Calculated properties

With MACE-MPA-0 (machine-learned potential), we obtain for BaPbHf2O6 (P4/mmm) (-4.5% biaxial strain in the (001) plane) a lowest optical-branch frequency at the BZ center (negative for an imaginary mode) of -129.3 1/cm.